Simulation summary

Within r2SCAN-D4//ωB97X-D3(BJ), the gas-phase dissociation VOF3 → VOF2 + F (remark: not checked against measurements) is found to have a ΔE_diss(0 K) of 5.37 eV. Within B2GP-PLYP-D3(BJ)//ωB97X-D3(BJ), TaBr₅ → TaBr₄ + Br (gas phase) (remark: not checked against measurements) is found to have a ΔE_diss(0 K) of 3.03 eV.